crystal	system	method	remark	stable charge state at the VBM of amorphous HfO2 [e]	q at E_F = E_CBM of amorphous HfO2 [e]
near-interfacial V_O defect containing 2 added H atoms, a-HfO2 on a-Al2O3	0.1 Å deep in a-Al2O3, measured from interface 1	HISS	one site in one model; shallow levels aren't counted; the passivant doesn't stay bonded at the defect; the defect moves or rebonds away from this site; a nearby site is lower; a lower state of another sort isn't counted; its depth differs with its charge	4	0.00